formula & symmetry & system & measured & functional & remark & result \\
\hline
Ca2AlPCl4 & P-3m1 & - & - & DFT-r2SCAN & - & crystal density 2.18 g/cm3; E$_{hull}$ (compound itself excluded from the hull) 161 meV/atom; cohesive energy E$_c$ 4.12 eV/atom \\
cubic LaNi$_7$Pt$_{56}$ & Fm$\bar{3}$m & - & - & DFT-r2SCAN & - & heat of formation -0.08 eV/atom \\
rhombohedral DyCuO$_2$ & R$\bar{3}$m & - & - & DFT-HSE06 & 4f levels left out & calculated minimum direct band gap 4.01 eV \\
monoclinic silicon (Si) & P2/m & - & Si (Fd-3m): shear modulus = 68.1 GPa (treated as isotropic solid), Young's modulus = 162 GPa & DFT-r2SCAN & - & modulus of rigidity 46 GPa; E-modulus 115 GPa \\
VGa2Al & I4/mmm & - & - & r2SCAN+rVV10 & - & magnetic moment 0.00 μB/atom \\
monoclinic Cd$_3$O$_2$S & Cc & - & - & DFT-r2SCAN & - & calculated band gap 0.42 eV \\
tetragonal AgCuZnSiS$_4$ & I$\bar{4}$ & - & - & DFT-HSE06 & - & calculated minimum direct band gap 2.87 eV; calculated fundamental gap including spin–orbit effects 2.86 eV; crystal density 4.16 g/cm3; E$_{hull}$ (compound itself excluded from the hull) 0 meV/atom \\
BaB2O4 & Aea2 & (010) surface & - & r2SCAN+rVV10 & - & semilocal ionization energy 6.09 eV; EA (semi-local DFT) 0.85 eV \\
hexagonal Sc$_3$InN$_2$ & P6$_3$/mmc & - & - & DFT-r2SCAN & - & heat of formation -1.64 eV/atom \\
orthorhombic CeNiCu & Pnma & - & - & DFT-r2SCAN & - & crystal density 8.51 g/cm3; cohesive energy E$_c$ 4.39 eV/atom; density of states at the Fermi level 1.156 per eV per atom \\
cubic NaIrCdH$_6$ & F$\bar{4}$3m & - & - & DFT-r2SCAN & - & calculated minimum direct band gap 1.08 eV \\
tetragonal Ga$_2$CrS$_4$ & I$\bar{4}$ & - & - & DFT-r2SCAN & - & heat of formation -0.78 eV/atom \\
rhombohedral La$_5$Ni$_3$Ga$_2$Si$_3$BrF & R3m & - & - & r2SCAN+rVV10 & the magnetic order is undecided & site magnetic moment (max.) 0.07 μB; volume magnetization μ$_{0M}$ 0.00 T; abs(P(E$_F$)) 1 %; energy of the lowest non-ferromagnetic order relative to the ferromagnetic state 0.2 meV per magnetic atom \\
orthorhombic MnNi$_8$Ga$_7$ (010) surface & Pmmm & slab: large & - & DFT-r2SCAN & - & E$_{ads}$(H) from r2SCAN -0.19 eV; E$_{ads}$(Cl) from r2SCAN -0.72 eV; r²SCAN adsorption energy difference ΔE_H* − ΔE_Cl* 0.52 eV \\
rhombohedral CsTbS$_2$ & R$\bar{3}$m & - & - & r2SCAN+rVV10 & - & volume per atom 28.8 A^3/atom \\
TlBiMn2O6 & R3 & - & - & r2SCAN+rVV10 & - & crystal density 7.07 g/cm3; E$_{hull}$ (compound itself excluded from the hull) 17 meV/atom; cohesive energy E$_c$ 4.59 eV/atom \\
rhombohedral CaHgO$_2$ & R$\bar{3}$m & - & - & HSEsol & - & volume per atom 16.8 A^3/atom \\
hexagonal W$_2$SeS$_3$ & P6$_3$/mmc & - & - & DFT-r2SCAN & - & crystal density 7.59 g/cm3; E$_{hull}$ (compound itself excluded from the hull) 1 meV/atom; cohesive energy E$_c$ 5.39 eV/atom \\
orthorhombic InAlAs$_2$ & Pna2$_1$ & - & - & DFT-HSE06 & - & calculated minimum direct band gap 1.67 eV; calculated fundamental gap including spin–orbit effects 1.56 eV \\
cubic SrAcAlTiO$_6$ & F$\bar{4}$3m & - & - & DFT-HSE06 & without LO-TO splitting & top zone-centre optical mode 802 cm^-1 \\
cubic Ti$_4$Ta$_5$W$_4$Al$_3$ (111) surface & Fm$\bar{3}$m & - & - & DFT-PBEsol & - & γ$_{surf}$ 2.72 J m⁻² \\
monoclinic Mg$_2$Al$_2$GeTe$_3$ & P2$_1$ & - & - & DFT-HSE06 & - & magnetic moment 0.00 μB/atom \\
orthorhombic ScMnCo & Cmcm & - & - & DFT-r2SCAN & - & incompressibility 99 GPa \\
triclinic Na$_2$Cu(SO$_4$)$_2$ & P$\bar{1}$ & - & - & r2SCAN+U+rVV10 & - & modulus of rigidity 18 GPa; E-modulus 46 GPa \\
trigonal Hf$_3$TaMn$_3$Fe$_5$ & P3m1 & - & - & DFT-r2SCAN & - & site magnetic moment (max.) 2.50 μB; volume magnetization μ$_{0M}$ 0.97 T; abs(P(E$_F$)) 24 %; energy of the lowest non-ferromagnetic order relative to the ferromagnetic state 9 meV per magnetic atom \\
rhombohedral Mg$_2$Ti$_4$N$_3$ & R$\bar{3}$m & - & - & DFT-r2SCAN & - & modulus of rigidity 90 GPa; E-modulus 220 GPa \\
trigonal Ti$_2$In$_2$N & P$\bar{3}$m1 & - & - & DFT-r2SCAN & - & magnetic moment 0.00 μB/atom \\
monoclinic Ti$_{18}$Ta$_2$O$_{41}$ & C2 & - & - & r2SCAN+U & - & modulus of rigidity 59 GPa; E-modulus 162 GPa \\
monoclinic KCuSi$_4$O$_9$ & C2/m & - & - & DFT-r2SCAN & - & crystal density 2.54 g/cm3; E$_{hull}$ (compound itself excluded from the hull) 56 meV/atom; cohesive energy E$_c$ 5.88 eV/atom \\
orthorhombic Hf$_2$TaO$_5$N & Pca2$_1$ & - & - & DFT-HSE06 & - & calculated band gap 4.10 eV \\
PbTa7O19 & C2 & - & - & DFT-r2SCAN & - & magnetic moment 0.00 μB/atom \\
triclinic CaNbO$_3$ (010) surface & P$\bar{1}$ & - & - & DFT-r2SCAN & - & γ$_{surf}$ 1.05 J m⁻² \\